compound  functional  remark  Allen-Feldman thermal conductivity at 300 K [W/(m K)]  thermal diffusivity at 300 K [mm²/s]
glassy (ZnO)0.727(GeO2)0.203(In2O3)0.07  r²SCAN+rVV10  a learned potential made the glass; this method failed its lab check; its conductivities tend to be low  0.701  0.270
a-In₆Sb₁₃Se₈₁  r²SCAN+rVV10  a learned potential made the glass; this method failed its lab check; its conductivities tend to be low  0.140  0.106
amorphous Ge37As23Se40  r²SCAN+rVV10  a learned potential made the glass; this method failed its lab check; its conductivities tend to be low  0.190  0.129
a-Hf₀.₇₁Zr₀.₁₁Lu₀.₁Al₀.₀₈O₁.₉₁  r²SCAN+rVV10  a learned potential made the glass; this method failed its lab check; its conductivities tend to be low  0.816  0.328
a-Si–C–H (34 at.% Si, 52 at.% C and 14 at.% H, 2.204 g/cc)  r²SCAN+rVV10  a learned potential made the glass; this method failed its lab check; its conductivities tend to be low  0.905  0.510
a-Ge₃₇Se₂₁Sn₁₃Te₂₉  r²SCAN+rVV10  a learned potential made the glass; this method failed its lab check; its conductivities tend to be low  0.172  0.126
a-Hf₀.₅₆Al₀.₄₄O₁.₇₈  r²SCAN+rVV10  a learned potential made the glass; this method failed its lab check; its conductivities tend to be low  0.904  0.351
a-Ge₀.₄Zr₀.₄Hf₀.₂O₂  r²SCAN+rVV10  a learned potential made the glass; this method failed its lab check; its conductivities tend to be low  0.816  0.344
amorphous La77Lu23 oxynitride with 14% N  r²SCAN+rVV10  a learned potential made the glass; this method failed its lab check; its conductivities tend to be low  0.703  0.344
amorphous Sn73W19In8 oxide  r²SCAN+rVV10  a learned potential made the glass; this method failed its lab check; its conductivities tend to be low  0.640  0.283
a-Zr₀.₂₈Hf₀.₂₇La₀.₂₃Ti₀.₂₂O₁.₈₈₅  r²SCAN+rVV10  a learned potential made the glass; this method failed its lab check; its conductivities tend to be low  0.858  0.350
amorphous Al60Zr29Lu11 oxide  r²SCAN+rVV10  a learned potential made the glass; this method failed its lab check; its conductivities tend to be low  1.05  0.428